Computed values

HfF4(-111), reaction Hf* + 4 F* + 4 Hacac(g) → Hf vacancy + Hf(acac)4(g) + 4 HF(g) at a top Hf atom (originally bonded to 6 F), 1.78 nm² cell by ωB97M-V//r²SCAN+rVV10 (remark: r2SCAN+rVV10 missed its lab check on which materials etch) -> overall reaction energy, normalised to the number of atoms removed 2.51 eV